Calculated properties

[ωB97M-V//ωB97X-D3(BJ)] gas-phase dissociation HfCl4(thf)⁺ → HfCl4⁺ + THF, thf: tetrahydrofuran (remark: not checked against measurements): dissociation energy at 0 K = 2.76 eV
[PBE0-D3(BJ)//ωB97X-D3(BJ)] abstraction reaction InCl3 + H → InCl2 + HCl in the gas phase: reaction enthalpy at 298 K = -72.4 kJ/mol
[r2SCAN+rVV10//rev-vdW-DF2] H abstraction from SiH2N(C(CH3)(NCH3))(CH3)* by the Si-terminated RhSi(011) surface (MnP-type, b < a < c) to give SiHN(C(CH3)(NCH3))(CH3)* and H* (remark: not checked against measurements): reaction energy (each species adsorbed separately) = -0.17 eV
[transition-state theory on optB88-vdW//r2SCAN+rVV10] amorphous SiO2 with 4.1 OH/nm², reaction OH* + PhPO3H2 → C6H6O3P* + H2O (PhPO3H2 = phenylphosphonic acid), cell footprint 1.45 nm², gas pressure set to 10 Pa (remark: not checked against measurements; one patch of a glass that a learned potential made; the slab has a lower form): Arrhenius activation energy of desorption of the gaseous product (250 °C) = 0.56 eV, log10 of the rate constant of desorption of the gaseous product in s⁻¹ (250 °C) = 9.9
[r2SCAN ΔSCF on HSE06 geometries] SiO2/Si(001) (model 2), O atom (bonded to 2 Si at 1.62 to 1.63 Å with an angle of 149°; 5.1 Å into the amorphous SiO2 from the interface) in a stack (remark: atoms' shifts narrowly missed their lab check; one small model of the interface): core-level O 1s binding-energy shift (relative to the mean line inside the amorphous SiO2) = 0.05 eV
[r2SCAN+rVV10] polar orthorhombic (Pca21) HfO2 with Lu on 6.25% of the cation sites and Ta on 6.25% of the cation sites, zero external stress, random alloy modelled by one Hf28Lu2Ta2O64 SQS: effective coordination number of O = 3.4, mean bond length of O = 2.127 Å
[HISS + transition-state theory with r2SCAN prefactors] missing oxygen atom in amorphous In-Ga-Zn oxide with In, Ga and Zn in the atomic ratio 10:1:1, model 1 (177 atoms/cell) (remark: a learned potential made the glass; not checked against measurements): activation energy of the defect's diffusivity (charge +2, 100 to 400 °C) = 1.53 eV, log10 of the diffusivity's Arrhenius prefactor in cm²/s (charge +2, 100 to 400 °C) = -0.4
[r²SCAN] amorphous InGaZnO4 (cooled at 3 K/ps), Ga atom (bonded to 4 O; 2.94 Å from the defect) at an O vacancy holding one H (charge +1; as H on metal; the missing O was bonded to 1 Ga and 2 Zn; nearest metals Ga at 1.5 Å, Zn at 2.0 Å, Zn at 2.6 Å, Ga at 2.9 Å and Ga at 2.9 Å) (remark: not checked against measurements; a learned potential made the glass; includes a lasting rearrangement of the glass; without the cell's charged background, about 0.2 eV higher per unit of positive charge; with the core hole its sign may differ): initial-state Ga 1s binding-energy shift (relative to its element's mean in the defect-free film) = 0.16 eV, initial-state Ga 1s binding-energy shift (relative to the same atom without the defect) = -0.03 eV